Computed values

- Bi in Si(001) at −2% strain under Sb at Δμ = −0.29 eV: LDA surface energy γ 0.775 J m-2, surface-clearing potential -0.862 eV, separation from the nearest phase boundary 0.57 eV